Computed values

crystal  space group  case  method  result
hexagonal NbSi2  P6222  vacancy-mediated Fe diffusion, Nb-site substitutional–vacancy pair, vacancy also on the Nb site  optB86b-vdW on r2SCAN geometries  μ(Fe) in the lowest-energy state 0 μB
Mo3Si  Pm-3n  Fe on Mo's site  RPBE on r2SCAN geometries  atomic magnetic moment of iron 1.88 μB
hexagonal AlTi2N  P63/mmc  point defect Fe_i  PBEsol on r2SCAN geometries  atomic magnetic moment of iron 0.69 μB
hexagonal MoC  P-6m2  vacancy-mediated Fe diffusion, Mo-site substitutional–vacancy pair, vacancy also on the Mo site  optB86b-vdW on r2SCAN geometries  magnetic moment of Fe at the transition state 0 μB
hexagonal Ti5Si3  P63/mcm  point defect Fe_Ti, energetically preferred site among the inequivalent ones  DFT (r2SCAN)  atomic magnetic moment of iron 2.20 μB; relaxation volume ΔV_rel -6.7 Å^3; closest Fe-Ti contact 2.52 angstrom; closest Fe-Si contact 2.56 angstrom